Simulation summary

With MS0, we obtain for MnCu2Ag2ZnAl2 in P4/mmm (2 + 2 superlattice) a net magnetic moment μ of 0.5 μ_B/atom.
Calculations on MnCdSe₂ in P-6m2 (4 + 4 superlattice) with HSE06 hybrid DFT (remark: not the ground state) yield a net magnetic moment μ of 1.2 μ_B/atom.